Computed values

When the gas-phase protolysis WHCp2(OH) + H2O → WCp2(OH)2 + H2 is calculated with ωB97M-V//ωB97X-D3(BJ) (remark: this method missed its lab check on transition metals' reaction enthalpies), the enthalpy of reaction at 298 K is 5.1 kJ/mol, the free enthalpy of reaction ΔrG at 100 °C and 1 bar is 19.7 kJ/mol, the free enthalpy of reaction ΔrG at 200 °C and 1 bar is 23.2 kJ/mol, the free enthalpy of reaction ΔrG at 300 °C and 1 bar is 26.4 kJ/mol and the free enthalpy of reaction ΔrG at 400 °C and 1 bar is 29.4 kJ/mol. We ran DFT (r2SCAN) on a Zn atom (with a share of the trapped electrons; neighbours O at 2.01, 2.10 and 2.11 Å; nearest metal Ga at 2.40 Å; 1.58 Å from the defect) at an O vacancy with one H 2.5 Å away (charge -1; as H on metal; the missing O was bonded to 2 Ga and 2 Zn; the metals nearest to the vacant site are Zn at 1.6 Å, Ga at 2.1 Å, Ga at 2.2 Å, Zn at 2.4 Å and Ga at 3.6 Å) in a-GaZnO (Ga:Zn = 2:1) (remark: not checked against measurements; a learned potential made the glass; metals trap two of the electrons; without the cell's charged background, about 0.2 eV higher per unit of positive charge; with the core hole its sign may differ) and found that its Zn 1s BE shift (initial state only) vs. mean Zn BE of the defect-free film is 0.64 eV and its Zn 1s binding energy shift without final-state effects, relative to the same atom in the absence of the defect is 0.44 eV. We ran r2SCAN+rVV10 on P21/c Hf0.5Zr0.5O2 with 3.12% of the cations replaced by Sr, charge-balanced by O vacancies at 1.56% site concentration (clamped to the polar phase's (111) plane at 0% biaxial strain, in its own lowest orientation, one quasi-random Zr16Hf15SrO63 cell) (remark: not checked against measurements; the monoclinic phase is strongly distorted) and found that its film energy relative to the polar orthorhombic phase (Pca2_1) film is 52.2 meV per formula unit. We ran CCSD(T)//ωB97X-D3(BJ) on the exchange reaction MoH2Cl2(g) + SiH4(g) → MoH3Cl(g) + SiH3Cl(g) (remark: not checked against measurements) and found that its enthalpy of reaction at 298 K is 70.6 kJ/mol. When interstitial In in theta-Al2O3 (space group C2/m) (in the lowest form on its migration path) is calculated with DFT-PBEsol (remark: a rival form or path lies close; not checked against measurements), the lowest principal elastic dipole moment at charge +1 and EF = Ev (positive sign: defect expands the lattice) is 27.6 eV, the intermediate principal value of the elastic dipole tensor (positive = expansive) for charge state +1, Fermi level at the VBM is 27.7 eV and the elastic dipole tensor, max. principal value (q = +1, EF at VBM, > 0 for expansion) is 46.9 eV. We ran HSE06 on r2SCAN geometries on an O atom (bonded to 2 In and 2 Zn; 3.38 Å from the defect) at interstitial H (charge +1; as a hydroxyl; nearest metals Zn at 2.4 Å, Zn at 2.5 Å, Zn at 2.6 Å, In at 2.7 Å and Zn at 3.0 Å) in a-InZnO (In:Zn = 1:2) (remark: such values missed their lab check; a learned potential made the glass) and found that its C_Q (e²qQ/h) of ¹⁷O is 2.00 MHz. When InGaZnO4 (space group R3m) with 6.25% Nb substitution on the In sublattice (7.7×10²⁰ cm⁻³) (crystal with Ga and Zn in separate layers, periodic array of neutral dopants, at the undoped r2SCAN lattice, site symmetry 3m, no spin-orbit coupling) is calculated with TASK on r2SCAN geometries (remark: not checked against measurements; another form is close in energy, and other methods may prefer it; dopant states pin the Fermi level, so the carrier count is an estimate), the first moment of the lowest minority-spin Nb d conduction-band level above the VBM is 4.31 eV, the bottom of the lowest minority-spin Nb d level in the conduction band, above the valence band edge is 4.26 eV, the lowest minority-spin Nb d CB resonance, upper edge above Ev is 4.39 eV, the occupancy of the lowest Nb d level in the conduction band, minority spin is 0.0 % and the localization on Nb of the lowest minority-spin Nb d level in the CB is 71 %. We ran r2SCAN on HSE06 geometries on the Ge(Al)–Ti(Al) center in 2H-AlN (charge -1, spin 1/2, about Cs symmetry, nucleus: Ge with 3 N at 1.96 to 1.98 Å and 1 Ti at 2.62 Å, part of the defect, 2.62 Å from the atom with the most spin) and found that its e²qQ/h of ⁷³Ge is 62.2 MHz and its local spin population from Voronoi analysis is 0.043 electrons. We ran RPBE on Mg at the Σ9 (221)[1-10] symmetric tilt grain boundary in fcc Rh (1.15 solute atoms per nm²) (remark: the same calculation in r2SCAN missed its lab check) and found that its lowest segregation energy E_seg,min with respect to the most stable solute site in bulk Rh (negative if bound) is -0.16 eV. When the Ta(Hf)–H(i) center in ordered Hf0.5Zr0.5O2 (space group Pc, #7) (polar orthorhombic phase, Hf and Zr in alternate (001) planes, charge +1, spin 1/2, about C1 symmetry, nucleus: Ta with 7 O at 2.01 to 2.31 Å, part of the defect and with the most spin) is calculated with DD-PBE0 on HSE06 geometries (remark: transition-metal guests' couplings missed their lab check; this charge is never the stable one; the orbital term is left out, and may be large; the isotropic part lacks core polarization), the dipolar hyperfine coupling constant of ¹⁸¹Ta (T in A∥ = a_iso + 2T) is -72.5 MHz. When the surface reaction SiH2I2(ads) → SiHI2(ads) + H(ads) on CoSi(100) (Co/Si termination, Co precoverage 20.5 nm⁻²) (1.17 nm² cell) is calculated with r2SCAN+rVV10//rev-vdW-DF2 (remark: the same calculation in rev-vdW-DF2 missed its lab check on clean surfaces' barriers; the energy of spin polarization is rev-vdW-DF2's; an adsorbed state may be short-lived; the saddle is mainly another motion than the bond's breaking; the slab's lower magnetic state isn't used; further bonds break past the saddle), the reverse activation barrier from the separately adsorbed products is 2.09 eV. We ran r2SCAN with HSE06 band edges on the Pb(Zr) defect in ZrSiO4 (space group I41/amd, #141) and found that its highest stable defect charge state is 0.00 e and its minimum stable charge state is -2 e. When an O atom (bonded to 3 Ga at 1.88 to 1.89 Å) in amorphous In-Ga-Zn oxide (In:Ga:Zn = 2:3:1) (defect-free, quenched sample 3) is calculated with HSE06 on r2SCAN geometries (remark: such values missed their lab check; a learned potential made the glass), the C_Q (e²qQ/h) of ¹⁷O is 5.77 MHz. When the reaction Cu(P(CH3)3)(Cp)* → Cu(cyclo[CCHCHCHCH])(P(CH3)3)* + H* on Al/Cu-terminated η2-CuAl(001) (axes b < c < a) is calculated with harmonic transition-state theory on rev-vdW-DF2 (remark: this method missed its lab check on barriers), the 200 °C forward rate constant, log10(k/s⁻¹) is 3.3, the 300 °C forward rate constant, log10(k/s⁻¹) is 5.0, the 400 °C forward rate constant, log10(k/s⁻¹) is 6.3, the log10 of the reverse rate constant in s⁻¹ at 300 °C, per site at unit coverages is 0.0 and the base-10 logarithm of the reactive sticking coefficient at 300 °C is 0.0. We ran HSE06 (partly with r2SCAN force constants) + T-matrix and Boltzmann transport on the I(C) defect in 3C-SiC (space group F-43m, #216) (charge +1, no free-carrier scattering, 1e20 defects/cm³) (remark: the same calculation in r2SCAN missed its lab check on dopants that give free carriers; from a small supercell, whose images affect the defect strongly) and found that its average phonon-defect scattering rate at 2 THz due to the mass difference only is 1.5 ns⁻¹, its average phonon-defect scattering rate at 3 THz due to the mass difference only is 13 ns⁻¹, its average phonon-defect scattering rate at 4 THz due to the mass difference only is 110 ns⁻¹, its average phonon-defect scattering rate at 6 THz due to the mass difference only is 270 ns⁻¹, its average phonon-defect scattering rate at 8 THz due to the mass difference only is 80 ns⁻¹ and its average phonon-defect scattering rate at 12 THz due to the mass difference only is 73 ns⁻¹. When an O vacancy near the interface of Al2O3 on SiO2 on Si(001) (0.9 Å into the amorphous SiO2 from interface 4, the lower (001) face of Si against SiO2, at a site bonded to 2 Si) is calculated with hybrid DFT (HSE06) (remark: one site in one model; one charge is only metastable; includes a wider rearrangement of the stack; not converged with the cell's size; this method missed its lab check; includes rebonding), the ΔQ (+1/0) is 20.8 amu^½ Å. We ran HISS on interstitial H near the SiO2/Si(111) interface (0.8 Å into the amorphous SiO2 from interface 2, bonded to 1 O at charge +1, bonded to 1 Si at charge -1) (remark: one site in one model; a metastable level in HSE06; its rebonding leaves an atom further out short of a bond; the same calculation in HSE06 missed its lab check) and found that its Et − Ev (+1/0), Si is 0.88 eV and its Et − Ev (0/-1), Si is 1.02 eV. When the Ta(Ti) defect in rhombohedral BaTiO3 is calculated with DFT (r2SCAN), the number of singly occupied orbitals in the +1 charge state is 0.0 and the number of singly occupied orbitals in the 0 charge state is 1. When Ga-doped Si3Ge (P-4m2, 0.694% of Si sites substituted, 2.5×10²⁰ cm⁻³) (ordered alloy, periodic array of neutral dopants, site beside 2 Si and 2 Ge, at the undoped r2SCAN lattice, site symmetry mm2, no spin-orbit coupling) is calculated with TASK on r2SCAN geometries (remark: not checked against measurements; another form is close in energy, and other methods may prefer it), the energy of the VBM above the Fermi level for the undoped host at the same hole concentration, assuming rigid bands is 0.164 eV and the DOS at the Fermi level in the rigid-band approximation (undoped host, same hole density) is 2.6e+21 per eV per cm³. We ran r2SCAN-D4//rev-vdW-DF2 on solid Y(ptac)3(bipy) (molecular crystal, space group P-1, 2 formula units per primitive cell, hypothetical packing copied from the Er analogue) (remark: the same calculation in rev-vdW-DF2 missed its lab check on differences between like compounds) and found that its static sublimation energy without vibrational contributions is 192.5 kJ/mol, its estimated sublimation enthalpy ΔH_sub at 298 K (static ΔE_sub − 2RT) is 187.6 kJ/mol and its van der Waals (D4) contribution to the static-lattice sublimation energy is 115.8 kJ/mol. When CHF3 on θ-TaN(0001), clean Ta-terminated slab (coverage 1.12 per nm², intact) is calculated with vdW-DF2 (remark: the same calculation in r2SCAN+rVV10 missed its lab check; the surface is metastable, as it has a lower form), the Ead (negative values indicate attraction to the surface) is -0.16 eV. When *SiH3CH3 decomposition to *CH3 + *SiH3 over the Si-terminated (10-12) facet of NbSi2 already covered by 16.3 F adatoms per nm² (1.53 nm² cell) is calculated with RPBE//rev-vdW-DF2 (remark: not checked against measurements; the surface itself rearranges; it may split as it lands; the layer rearranges into a higher form than its reference, and a lower one may exist; the layer has a lower arrangement that the search missed; may include a further rebuilding of the surface), the ΔEr (each adsorbed species calculated separately) is 1.61 eV. We ran DD-r2SCAN on C on O's site next to a vacancy of O in β-Ga2O3 (space group C2/m) (on the O site with 3 Ga neighbours at a mean 1.91 Å and the O site with 4 Ga neighbours at a mean 2.01 Å, net spin 0 μB at charge 0 and 1 μB at charge -1) (remark: one charge is never the lowest (negative U); one vibration describes it poorly; the host also self-traps holes; from an extrapolated curve; such barriers missed their lab check, and real ones can be far lower) and found that its Marcus barrier for valence-band hole capture by the -1 charge state is 0.46 eV. We ran HSE06 ΔSCF on r2SCAN geometries on the O(Se)–Ta(W) center in 2H-WSe2 (2H polytype, at the measured lattice, charge -1, atom: Ta with 1 O at 2.08 Å and 5 Se at 2.56 to 2.57 Å, part of the defect) (remark: such values missed their lab check, which had only other elements; the frozen core may make Ta's shifts 10 to 20% too large) and found that its ΔEB(Ta 4f) relative to Ta_W (q = -1) is 0.30 eV. We ran DFT (r2SCAN) on an additional W atom in porous low-k organosilicate (SiCOH) containing two CH3 groups for every three Si (charge +2, mean over cells' lowest sites) (remark: this method missed its lab check; the glass is a bond-switching model) and found that its shortest interatomic distance from W is 1.67 angstrom. We ran TASK on r2SCAN+rVV10 geometries on 2H-MoTe2 (P63/mmc) with a substitutional Ta_Mo density of 2.6×10²⁰ cm⁻³ (2% of the Mo sublattice) (bulk layered crystal, periodic array of neutral dopants, at the undoped r2SCAN+rVV10 lattice, no spin-orbit coupling) (remark: the same calculation in HSE06 missed its lab check) and found that its calculated dopant-induced band-gap change ΔEg between host-derived band edges is -0.022 eV. We ran r2SCAN+rVV10 on r2SCAN geometries on an extra W atom in hydrogenated amorphous carbon (a-C:H) with 36% H (charge +1, Fermi level at mid-gap, mean over cells' lowest sites) (remark: not checked against measurements; the glass is a bond-switching model; the glass settled further in some cells) and found that its incorporation energy with respect to bulk W is 4.04 eV and its solution energy with a gas-phase W atom as reference is -4.32 eV. When an ordered monolayer of the thiol C8H18S (R-SH → RS* + ½ H2, R = octyl) on (10-10) face of bare ruthenium (4.36 molecules per nm², 1 per cell) is calculated with rev-vdW-DF2 (remark: this kind of calculation missed its lab check), the monolayer height, measured from the uncoated surface's highest atom to the molecules' highest atom with H omitted is 9.5 angstrom. We ran r2SCAN+rVV10 on the band of the Si-Si stretch of SiH bonded to two Cl and Si (mixed with the symmetric Si-Cl stretch of Cl bonded to Si; motion of the slab's own bonds; one mode per cell) at the reacting site after the step SiH2Cl2(g) → SiHCl2* + H* (at an adatom and the nearest rest atom (bare Si and bare Si)) on clean Si(111)(2×2) with adatoms (1.5 nm² cell) (remark: the product may have lower forms; less sure, as it couples to atoms that were held) and found that its harmonic frequency ω is 449 cm⁻¹ and its harmonic frequency with H replaced by D is 441 cm⁻¹. We ran r2SCAN+rVV10 on the reaction Si-O + HCl → Si-Cl + H-O of one molecule with one Si-O bond in low-density amorphous SiO2 (at one 1.62 Å bond picked for a low transition state, with the attacked Si bonded to 4 O, and the leaving O to 2 Si at an angle of 129° to the bond, before the molecule comes) (remark: the glass is a bond-switching model) and found that its q_Bader(attacked Si) is 3.26 e and its AIM charge on the departing oxygen atom is -1.63 e. We ran CCSD(T) with measured sublimation enthalpies on the reaction 1/2 [Cu(Me-amd)]2(g) + 1/2 B2H6(g) → Cu(s) + BH2N(C(CH3)(NCH3))(CH3)(g) + 1/2 H2(g) (Me-amd: N,N'-dimethylacetamidinate) and found that its ΔHr at 298 K is -0.64 eV. When the aqueous conversion of [Ce(C2O4)2(OH)(H2O)2]²⁻ (distorted capped trigonal prismatic, doublet, ligand bound by 4 carboxyl O) to [Ce(C2O4)2(OH)(H2O)]²⁻ (trigonal prismatic, doublet, ligand bound by 4 carboxyl O) (balanced by liquid water; ligand, in any protonation state: oxalate) is calculated with LC-ωPBE-D3(BJ)/SMD//B3LYP-D4 with no outer waters (remark: not checked against measurements), the change in standard Gibbs free energy at 25 °C is -12.3 kJ/mol.